{"formula": "triclinic S", "sg": "P-1", "xc": "rev-vdW-DF2", "computed band gap E_g [eV]": 2.07, "experiment": "S (native sulfur, Fddd): band gap 2.6 eV (approximate)"}
{"formula": "rhombohedral TiNbMo2O6 (titanium niobium molybdenum oxide)", "sg": "R3", "case": "pressure: 10 GPa", "xc": "DFT (PBEsol)", "magnetization M [μB per atom]": 0.00}
{"formula": "monoclinic Cd-Y-Fe compound Cd3Y4Fe2", "sg": "P2/m", "xc": "DFT (PBEsol)", "K_0 [GPa]": 63}
{"formula": "triclinic C16H16N2Te4", "sg": "P-1", "xc": "HISS", "computed lowest direct bandgap [eV]": 1.314}
{"formula": "orthorhombic Ni2Ge3Si", "sg": "Aem2", "xc": "r2SCAN meta-GGA", "density of states within about 0.4 eV of the Fermi energy [states/eV per atom]": 0.339}
{"formula": "monoclinic Rb4RuO4 (rubidium ruthenium oxide)", "sg": "C2/m", "case": "in the unit cell of Cs4RuO4", "xc": "r2SCAN meta-GGA", "mean distance to the closest neighbouring atom [Å]": 2.322, "mean first-shell distance at the Rb site [Å]": 3.003}
{"formula": "orthorhombic Pb2TiSnO6 (lead titanium tin oxide)", "sg": "Pmm2", "xc": "DFT (PBEsol)", "average volume per atom [Å^3/atom]": 13.1}
{"formula": "trigonal SrPbV2O8 (strontium lead vanadium oxide)", "sg": "P-3", "xc": "r2SCAN meta-GGA", "average volume per atom [Å^3/atom]": 15.7}
{"formula": "CaTiCl6", "sg": "R-3", "xc": "HSE06 hybrid DFT", "computed band gap E_g [eV]": 3.49}
{"formula": "tetragonal Mg2GeO4", "sg": "I4/mmm", "xc": "RPA@r2SCAN", "formation enthalpy [eV atom⁻¹]": -2.21}
{"formula": "orthorhombic La2YBiTe2 (lanthanum yttrium bismuth telluride)", "sg": "Imm2", "xc": "TM", "computed band gap E_g [eV]": 0.00}
{"formula": "orthorhombic MgV2O5 (magnesium vanadium oxide)", "sg": "Cmcm", "case": "pressure: 3 GPa", "xc": "HSE06 hybrid DFT", "computed band gap E_g [eV]": 3.47}
{"formula": "CoPtNi4", "sg": "C2/m", "xc": "PBEsol+DMFT", "computed band gap E_g [eV]": 0.00}
{"formula": "tetragonal SrHF", "sg": "P4/nmm", "xc": "r2SCAN meta-GGA", "computed lowest direct bandgap [eV]": 3.264}
{"formula": "UWB4", "sg": "Cmmm", "xc": "r2SCAN meta-GGA", "remark": "doubtful", "maximum site-projected spin moment [μB]": 1.744}
{"formula": "tetragonal Ti-Fe-Al compound TiFe4Al8", "sg": "I4/mmm", "case": "pressure: 5 GPa", "xc": "DFT (PBEsol)", "single-crystal elastic constant C13 [GPa]": 75.13, "single-crystal elastic constant C33 [GPa]": 324.3, "single-crystal elastic constant C44 [GPa]": 81.26, "maximum site-projected spin moment [μB]": 1.225, "ν (Hill average)": 0.240, "longitudinal wave velocity of the polycrystalline aggregate [km s⁻¹]": 7.883}